Calculated properties

Compound & Case & Functional & Remark & Result \\
\hline
reaction Ru(dmpd)2* → Ru(CH3C(CH)CHC(CH2)CH3)(dmpd)* + H* on Ru(0001) & dmpd: 2,4-dimethylpentadienyl & harmonic transition-state theory on rev-vdW-DF2 & this method missed its lab check on barriers; the barrier may be too low, as DFT didn't follow the whole path; no saddle, as the path falls straight to the products & log10 of the forward rate constant in s⁻¹ (200 °C) 13.0; log10 of the forward rate constant in s⁻¹ (300 °C) 13.1; log10 of the forward rate constant in s⁻¹ (400 °C) 13.1; log10 of the backward rate constant in s⁻¹ (300 °C, per site at unit coverages) -17.9; log10 of the reaction probability per collision from the gas (300 °C) 0.0 \\
scission of surface-bound MoO(C2H5)Cl3 into surface-bound MoOCl3 and C2H5 on Mo(110) & - & harmonic transition-state theory on RPBE//rev-vdW-DF2 & only an estimate, as no saddle converged & log10 of the forward rate constant in s⁻¹ (200 °C) 5.8; log10 of the forward rate constant in s⁻¹ (300 °C) 7.0; log10 of the forward rate constant in s⁻¹ (400 °C) 7.8; log10 of the backward rate constant in s⁻¹ (300 °C, per site at unit coverages) -0.3 \\
the reaction IrCp(CO)2* + O* → IrCp(CO)* + CO2* on Ir(111) & - & harmonic transition-state theory on r2SCAN+rVV10//rev-vdW-DF2 & the same calculation in rev-vdW-DF2 missed its lab check on barriers; only an estimate, as no saddle converged & log10 of the forward rate constant in s⁻¹ (200 °C, per site at unit coverages) 4.2; log10 of the forward rate constant in s⁻¹ (300 °C, per site at unit coverages) 5.9; log10 of the forward rate constant in s⁻¹ (400 °C, per site at unit coverages) 7.1 \\
step from cyclo[CCCH2CHCCHCHCH2]* and O* (initial state) to cyclo[CCCH2CHCCCHCH2]* and OH* (final state) on the Rh(211) facet & - & harmonic transition-state theory on r2SCAN+rVV10//rev-vdW-DF2 & the same calculation in rev-vdW-DF2 missed its lab check on barriers; the slab's lower magnetic state isn't used & log10 of the forward rate constant in s⁻¹ (200 °C, per site at unit coverages) 0.4; log10 of the forward rate constant in s⁻¹ (300 °C, per site at unit coverages) 2.6; log10 of the forward rate constant in s⁻¹ (400 °C, per site at unit coverages) 4.2; log10 of the backward rate constant in s⁻¹ (300 °C, per site at unit coverages) -1.8 \\
decomposition of adsorbed SiBr2I2 to adsorbed SiBrI2 and adsorbed Br on the silicon-terminated (10-11) face of hexagonal MoSi2 & - & harmonic transition-state theory on rev-vdW-DF2 & this method missed its lab check on barriers; the surface itself rearranges & log10 of the forward rate constant in s⁻¹ (200 °C) 8.2; log10 of the forward rate constant in s⁻¹ (300 °C) 9.0; log10 of the forward rate constant in s⁻¹ (400 °C) 9.6; log10 of the backward rate constant in s⁻¹ (300 °C, per site at unit coverages) -2.7; log10 of the reaction probability per collision from the gas (300 °C) -3.1 \\